Calculated properties

| Crystal | Case | Method | Remark | Result |
|---|---|---|---|---|
| Si2H6 adsorbed on Ni/Si-terminated NiSi(111) precovered with 2.6 Si per nm² | 1.16 nm² cell | rev-vdW-DF2 | this method missed its lab check on clean surfaces | surface binding energy of the adsorbate, Eb (negative if bound) -0.39 eV |
| Ge(100)-(2×1) with one OH and one H on each dimer (OH all on the same side of the row) and adsorbed MoO2Cl2 | molecular adsorption, coverage 0.78 nm⁻² | rev-vdW-DF2//r2SCAN+rVV10 | not checked against measurements | adsorption energy, negative when adsorption is favourable -1.04 eV |
| EtSH adsorbed on bare α-quartz SiO2(0001), closed by siloxane bridges | molecular adsorption, coverage 0.70 nm⁻² | r2SCAN+rVV10 | not checked against measurements | adsorption energy, negative when adsorption is favourable -0.30 eV |
| acetic acid adsorbed on amorphous Si3N4 with 4.3 NH2 and 4.3 NH per nm² | molecular adsorption, coverage 0.86 nm⁻² | RPA+rSE@PBEsol//r2SCAN+rVV10 | not checked against measurements; one small patch, and a learned potential made the glass; the surface is metastable, as it has a lower form | adsorption energy, negative when adsorption is favourable -0.94 eV |
| HI_ads on iridium (111) | - | r2SCAN+rVV10//rev-vdW-DF2 | the same calculation in rev-vdW-DF2 missed its lab check; some starts fell apart, so it may be short-lived | surface binding energy of the adsorbate, Eb (negative if bound) -0.86 eV |
| CHCCHCCF2 adsorbed on Al-terminated θ-CuAl2(001) | - | rev-vdW-DF2 | this method missed its lab check | surface binding energy of the adsorbate, Eb (negative if bound) -3.87 eV; E_f [CH4(g)/HF(g)/H2(g) reference] 7.33 eV |
| 1,4-di-tert-butyl-1,4-diazabutadiene adsorbed on hydroxylated α-Al2O3(0001), with 15.3 bridging OH per nm² | molecular adsorption, coverage 0.73 nm⁻² | rev-vdW-DF2//r2SCAN+rVV10 | not checked against measurements | adsorption energy, negative when adsorption is favourable -0.79 eV |
| H2S adsorbed on the clean NiO(100) surface | molecular adsorption, coverage 0.73 nm⁻² | rev-vdW-DF2//r2SCAN+rVV10 | not checked against measurements; no Hubbard U | adsorption energy, negative when adsorption is favourable -0.68 eV |
| BuNH2 adsorbed on hydroxylated monoclinic ZrO2(-111), with 4.5 bridging OH per nm² | molecular adsorption, coverage 0.75 nm⁻² | r2SCAN+rVV10 | not checked against measurements; a bond of the surface opens | adsorption energy, negative when adsorption is favourable -1.56 eV |
| adsorbed C2H4 on amorphous HfO2 at an OH coverage of 6.7 groups per nm² | molecular adsorption, coverage 0.84 nm⁻² | RPBE-D3//r2SCAN+rVV10 | not checked against measurements; one small patch, and a learned potential made the glass | adsorption energy, negative when adsorption is favourable -0.48 eV |
| adsorbed SiI3OH on Si-terminated tetragonal MoSi2(112) | - | rev-vdW-DF2 | this method missed its lab check | surface binding energy of the adsorbate, Eb (negative if bound) -0.84 eV; E_f (vs. H2O(g), SiH4(g), HI(g), H2(g)) -3.65 eV |
| SiMe3F adsorbed on Si(100)-(2×1), with one Cl on each dimer atom | coverage 0.85 per nm², intact | rev-vdW-DF2//r2SCAN+rVV10 | not checked against measurements | adsorption energy, negative when adsorption is favourable -0.24 eV |
| TiCpCl3 adsorbed on Si-terminated C54-TiSi2(111) precovered with 8.8 Cl per nm² | surface cell area 1.36 nm² | RPBE//rev-vdW-DF2 | the same calculation in rev-vdW-DF2 missed its lab check on clean surfaces; the surface itself rearranges; the layer rearranges into a lower form than its reference; the search may have missed a lower arrangement of the layer; may include a further rebuilding of the surface | surface binding energy of the adsorbate, Eb (negative if bound) 0.32 eV; shift in adsorption energy vs. the clean surface (positive if weaker) -0.04 eV |
| thiophene adsorbed on bare monoclinic WO3(001) | molecular adsorption, coverage 0.92 nm⁻² | HSE06-D3//r2SCAN+rVV10 | not checked against measurements | adsorption energy, negative when adsorption is favourable -0.88 eV |
| TaCl5 adsorbed on hydroxylated bixbyite Y2O3(111), with 3.1 bridging OH per nm² | coverage 0.52 per nm², intact | rev-vdW-DF2//r2SCAN+rVV10 | not checked against measurements; at best metastable, as a reacted form is lower in r2SCAN+rVV10; a bond of the surface opens | adsorption energy, negative when adsorption is favourable -3.63 eV |
| AlMe3 adsorbed on fluorinated wurtzite ZnO(10-10), with 11.9 F per nm² | molecular adsorption, coverage 0.75 nm⁻² | r2SCAN+rVV10 | not checked against measurements; counts from the monomer, though the vapour can be largely dimers; the surface is metastable, as it has a lower form; a bond of the surface opens | adsorption energy, negative when adsorption is favourable -1.64 eV |